First-principles data

disodium sulfate-V
functional: r2SCANh
high-frequency dielectric constant ε$_∞$: 2.15